| Crystal | Symmetry | Case | Functional | Remark | Result |
|---|---|---|---|---|---|
| Hf2ON2 | No. 139 | Al substituting for Hf | DD-RSH-CAM | further charges may be stable | (0/−) level relative to the valence band maximum 0.69 eV; (0/−) level's depth below the conduction band minimum 3.17 eV |
| ZnRh3W2(001) surface | No. 123 | Rh termination above W | r2SCAN | - | work function φ 4.23 eV |
| Dy2O3 | No. 206 | Dy vacancy defect, site 8a at 0 0 0 | r2SCAN with HSE06 band edges | 4f levels left out | (2−/3−) level relative to the valence band maximum 1.94 eV; (2−/3−) level's depth below the conduction band minimum 3.55 eV |
| diamond-cubic C | - | K_i migration, +1 charge state | r2SCAN | - | three-dimensional diffusion barrier 2.43 eV |
| SrY2O4 | Pnma | Sr vacancy, in the growth that favours it most | r2SCAN with HSE06 band edges | further charges may be stable | energy of defect formation with the Fermi level at the gap centre -0.08 eV |
| Ga2Ba4O7 | No. 14 | neutral O vacancy defect, site 4e at 0.28 0.72 0.23, O-rich | r2SCAN | - | E_form 4.45 eV |
| SrLaAgSe2S | Cmcm | Se vacancy | r2SCAN+rVV10 with HSE06 band edges | further charges may be stable | (2+/+) level relative to the valence band maximum 0.98 eV; (2+/+) level's depth below the conduction band minimum 1.33 eV; (+/0) level relative to the valence band maximum 1.34 eV; (+/0) level's depth below the conduction band minimum 0.97 eV |
| Zr4CuO2 | Cmcm | (130) surface, ending in Cu over Zr | r2SCAN | - | work function φ 3.37 eV |
| SnLa2S5 | No. 55 | La antisite on the Sn site, in the growth that favours it most | r2SCAN with HSE06 band edges | further charges may be stable | formation energy at the VBM for charge state +1 1.91 eV; formation energy at the VBM for charge state 0 0.98 eV; formation energy at the VBM for charge state -1 1.25 eV |
| LaAu2S4O16(100) surface | No. 12 | 2 O termination above 2 O, from the bulk band edges | r2SCAN | - | ionisation energy 7.66 eV |
| Pd2TbSi2(001) surface | No. 139 | half a plane of Tb termination above Si | r2SCAN | - | surface energy γ 1.85 J/m2 |
| RuSrO3(0001) surface | No. 167 | half a plane of Ru termination above SrO3 | r2SCAN | - | outward relaxation of surface Ru atoms relative to the slab center -0.61 Å |